Task: estimate the r²SCAN result for K2Ba2W3O12 (space group C2).
Answer: density 5.35 g/cc, energy above the lowest-energy combination of other phases 59 meV atom⁻¹ and cohesive energy 5.99 eV/atom

Q: What does r²SCAN give for CaEuTi2O6 (space group Cmmm)?
A: The density is 5.53 g/cc, the energy above the lowest-energy combination of other phases is 21 meV atom⁻¹, the cohesive energy is 6.50 eV/atom and the DOS(EF) is 0.52 per eV per atom.

Task: estimate the r²SCAN+rVV10 result for MgTeO3 (space group R-3).
Answer: density 4.55 g/cc, energy above the lowest-energy combination of other phases 25 meV atom⁻¹ and cohesive energy 4.51 eV/atom

Task: estimate the r²SCAN result for Cr3TiS6 (space group Cmc21).
Answer: density 3.70 g/cc, energy above the lowest-energy combination of other phases 21 meV atom⁻¹ and cohesive energy 4.46 eV/atom

Task: estimate the GGA-PBE result for orthorhombic ZnSiN2 (space group Pna21).
Answer: density 4.78 g/cc, energy above the lowest-energy combination of other phases -137 meV atom⁻¹ and cohesive energy 4.81 eV/atom

Task: estimate the r²SCAN result for LiBC2O4F2 (space group Cmcm).
Answer: density 2.11 g/cc, energy above the lowest-energy combination of other phases 81 meV atom⁻¹ and cohesive energy 5.63 eV/atom

Q: What does r²SCAN give for Na7Cu2Cl11 (space group P-1)?
A: The density is 2.33 g/cc and the cohesive energy is 3.12 eV/atom.

Task: estimate the r²SCAN result for Ni4Sn3Sb3As6 (space group R3) (no spin).
Answer: density 7.03 g/cc, cohesive energy 3.50 eV/atom and DOS(EF) 0.36 per eV per atom

Task: estimate the r²SCAN+rVV10 result for PbCdIn2Te4 (space group C2).
Answer: density 6.91 g/cc, energy above the lowest-energy combination of other phases 50 meV atom⁻¹ and cohesive energy 2.89 eV/atom

Task: estimate the r²SCAN+rVV10 result for CsSnI3 (space group Cmcm).
Answer: density 4.81 g/cc, energy above the lowest-energy combination of other phases 15 meV atom⁻¹ and cohesive energy 2.78 eV/atom

Task: estimate the GGA-PBE result for DyPtSn (space group P-62m).
Answer: density 12.02 g/cc, energy above the lowest-energy combination of other phases -131 meV atom⁻¹ and DOS(EF) 0.33 per eV per atom

Q: What does r²SCAN give for TmPt2Sn (space group P63/mmc)?
A: The density is 14.29 g/cc, the energy above the lowest-energy combination of other phases is -24 meV atom⁻¹ and the DOS(EF) is 0.41 per eV per atom.